Simulation summary

When intermetallic CuPd [Pm-3m] (stretched along [111], otherwise unconstrained) is calculated with r2SCAN meta-GGA, the d(Cu–Pd) of the most stretched bond at tensile strain ε = 0% is 2.581 Å, the d(Cu–Pd) of the most stretched bond at tensile strain ε = 1% is 2.607 Å, the d(Cu–Pd) of the most stretched bond at tensile strain ε = 2.5% is 2.645 Å, the d(Cu–Pd) of the most stretched bond at tensile strain ε = 5% is 2.710 Å and the d(Cu–Pd) of the most stretched bond at tensile strain ε = 7.5% is 2.774 Å. We ran r2SCAN meta-GGA on cadmium(II) selenide (CdSe) [F-43m] (stretched along [100], otherwise unconstrained) (remark: this method missed its lab check; in r2SCAN an instability sets in before the peak) and found that its ideal tensile strength σ_ideal at the first Cauchy stress maximum is 18.9 GPa and its normalised ideal strength σid/E is 0.775. We ran r2SCAN+rVV10 on an isolated Cr adatom at the A-type step (square microfacet) of Au(111) (remark: this method missed its lab check on barriers) and found that its activation energy for adatom hopping on the upper terrace is 0.072 eV, its activation energy for adatom hopping along the foot of the step is 0.436 eV, its interlayer hopping barrier Ea, upper step edge → lower terrace is 0.382 eV, its Schwoebel barrier for hopping over the step edge (descent saddle less terrace saddle) is 0.330 eV, its step-descent barrier by exchange, from the upper step edge is 0.137 eV and its step-edge (Ehrlich–Schwoebel) barrier for interlayer exchange, descent saddle minus terrace saddle is 0.085 eV. We ran r2SCAN on HSE06 geometries on N on O's site next to interstitial Ga in β-Ga2O3 [C2/m] (charge +1, spin 1/2, on the O site with 3 Ga at a mean 1.87 Å, about Cs symmetry, nucleus: O with 4 Ga at 1.95 to 2.06 Å, 1.95 Å from the atom with the most spin, mean of 2 alike) (remark: this charge is never the stable one) and found that its e²qQ/h for ¹⁷O is -0.99 MHz and its atomic spin population (Voronoi partitioning) is 0.071 electrons. We ran r2SCAN meta-GGA on an O atom (bonded to 3 Ga at 1.86 to 1.87 Å) in amorphous Ga-Zn oxide (Ga:Zn = 5:1) (defect-free, quenched sample 8) (remark: such values missed their lab check; a learned potential made the glass) and found that its C_Q(¹⁷O) is 5.18 MHz and its EFG asymmetry parameter η is 0.25. When zinc blende AlN with B on 4.17% of the cation sites and La on 4.17% of the cation sites (stress-free, one quasi-random Al44B2La2N48 cell) is calculated with r2SCAN meta-GGA (remark: not checked against measurements), the total energy relative to the wurtzite structure is 52.0 meV per formula unit. When an O atom (neighbours Zn at 1.95 Å (which has 4 O), Zn at 2.03 Å (4 O), Zn at 2.06 Å (4 O), In at 2.18 Å (6 O)) in amorphous In-Zn-O with In:Zn = 1:2 (melt-quench model no. 6, without defects) is calculated with HSE06 ΔSCF on r2SCAN geometries (remark: not checked against measurements; a learned potential made the glass), the core-electron binding energy shift ΔCEBE of O 1s from the O mean in the defect-free film is 0.29 eV. We ran r2SCAN meta-GGA on threefold-coordinated Si atom bonded to two Si and one O, close to the Al2O3/Si(001) interface (0.6 Å into the Si from interface 1, the upper (001) face of Si against Al2O3, total charge -1, reaction: Si-H + H in a bond of the channel → bare Si + H2) (remark: one path at one site in one model; the bonds that change differ from those named; the same calculation in HSE06 missed its lab check) and found that its energy of the initial state relative to the neutral dangling bond alone, H2 in the gas and an electron at the conduction edge of Si is 0.00 eV, its energy of the transition state relative to the neutral dangling bond alone, H2 in the gas and an electron at the conduction edge of Si is 1.04 eV and its energy of the final state relative to the neutral dangling bond alone, H2 in the gas and an electron at the conduction edge of Si is 0.03 eV. When a vacuum-separated ZrO2 (001) slab containing 6 cation planes and constructed from the non-centrosymmetric orthorhombic structure (space group Pca2_1) (polar axis [001], 1×2 slab with 2 OH⁻ added to the positively poled face and 2 H⁺ to the negatively poled face, 2 Zr replaced by Dy and 1 O removed per 53 Å² cell, Dy in the outermost cation layer of the negatively poled face) is calculated with r2SCAN on r2SCAN+rVV10 geometries (remark: not checked against measurements; sensitive to the arrangement of H), the E_vac offset change vs. undoped film (P+ face minus P− face) is -0.17 eV. We ran ωB97M-V//r2SCAN+rVV10 on SiH2(NEt2)2 adsorbed on Ge(100)-(2×1), with one H on each dimer atom (adsorbed as the whole molecule, 0.39 per square nanometre) (remark: not checked against measurements) and found that its ΔE_ads (negative means binding) is -0.77 eV. When a C atom (in C16H41HfN4, which has no bond to the surface; bonded to 2 H, N and C; C-N 1.50 Å, C-C 1.52 Å; one of 3 alike) of reacted Hf(NEt2)4 (turned into C16H41HfN4 (with H from the slab, with no bond to the surface)) on H/Ru(0001) (1 ML, fcc hollow) (at a coverage of 0.63/nm²) is calculated with r2SCAN ΔSCF on r2SCAN+rVV10 geometries (remark: its lab check passed, but had no case like this; other products may be lower; the hole is probably overscreened in this small cell), the C 1s core-level binding energy relative to EF (calibrated against one experimental peak) is 286.95 eV. When a surface O atom (bonded to 2 Si, and to Al of the adsorbate; 1.3 Å below the adsorbate-free surface's top heavy atom) beside intact adsorbed AlMe2(OiPr) on (101) face of alpha-cristobalite (SiO2) bearing 4.9 fluorine atoms per square nanometer (at a coverage of 0.61/nm²) is calculated with PBEsol ΔSCF on r2SCAN+rVV10 geometries (remark: its lab check passed, but had no case like this), the EB(O 1s) (adsorbate-free surface E_vac = 0, calibrated to one experimental line) is 538.91 eV and the binding energy offset of the oxygen 1s photoemission peak from the substrate's own peak is -0.02 eV. When P-4m2 GaAlAs2 with 6.8×10²⁰ Te atoms/cm³ occupying 3.12% of the As positions (ordered alloy, neutral dopants in a periodic supercell, undoped r2SCAN lattice parameters, without SOC) is calculated with TASK on r2SCAN geometries (remark: the same calculation in HSE06 missed its lab check), the calculated carrier-induced bandgap shift at matched electron density (undoped host, uniform neutralising background) is -0.017 eV. We ran PBEsol at r2SCAN's lattice on the (P_C–P_Si) defect complex in 4H-carborundum [P63mc] (4H polytype, charge 0, Cs symmetry, local vibrational mode: the highest of 3, mostly of atoms other than the defect's P, in a phonon gap) (remark: its lab check passed, but had no case like this) and found that its vibrational frequency in the harmonic approximation is 712 1/cm. We ran DD-RSH-CAM on the Ru_i defect in bixbyite dysprosium sesquioxide (remark: a lower state may be missing; a further charge may be stable; this method missed its lab check) and found that its lowest stable charge state q is -2 e. When an added N atom (bonded to 1 O at 1.52 Å, 1 Zn at 2.01 Å and 2 Hf at 2.12 to 2.14 Å; 0.2 Å into the amorphous HfO2 from the interface) at an O vacancy with added NH (charge +2; 0.4 Å into the amorphous In3GaZn2O8 from the interface) in a stack of bilayer of a-HfO2 on top of a-In3GaZn2O8 is calculated with PBEsol ΔSCF on HSE06 geometries (remark: atoms' shifts narrowly missed their lab check; one small model of the interface; includes a wider rearrangement of the stack; the passivant doesn't stay bonded at the defect; a lower structure may be missing), the core-level N 1s binding energy (on a scale that puts the mean O 1s line of the amorphous HfO2 at 531 eV, calibrated to one measured line of each element) is 399.14 eV.